Calculated properties

## AgAl4 in C2/m, (100) surface, 8.2 Å film
PET-MAD-S 1.6 (machine-learned potential) results
specific surface energy: 1.01 J/m^2

## WC-type molybdenum mononitride (11-20), 5.7 Å film
PET-OMat-S (machine-learned potential) results
specific surface energy: 1.65 J/m^2